First-principles data

Task: estimate the v2-sregTM result for a (010) slab of Y2FeC2 [#12] (10.0 Å thick film).
Answer: electron work function 3.54 eV

Q: What does HSE06 give for a (110) slab of FeIr2Ni8 [#12] (10.3 Å thick film) (remark: doubtful)?
A: The electron work function is 4.43 eV.

Task: estimate the r²SCAN result for a Ga substitutional on Sn in a sheet of InSnTe (site fraction 1/8) (remark: doubtful).
Answer: electron work function 5.09 eV

Task: estimate the r²SCAN result for a (100) slab of MgAg2Cu [#119] (7.9 Å thick film).
Answer: electron work function 3.94 eV

Q: What does BLYP give for a (001) thin film of NbRh (thickness of about 11 Å, with substitution of the outermost Nb by Ta)?
A: The electron work function is 4.12 eV.

Task: estimate the r²SCAN result for the (100) surface of TiMo6 [Fmmm] (4.7 Å film).
Answer: electron work function 3.83 eV

Task: estimate the PBEsol result for a (110) slab of Ba3Ag2Zn4 [#12] (8.6 Å thick film).
Answer: electron work function 2.85 eV

Task: estimate the PBEsol result for a (10-10) slab of B8 aluminium phosphide (15.5 Å thick film).
Answer: electron work function 5.72 eV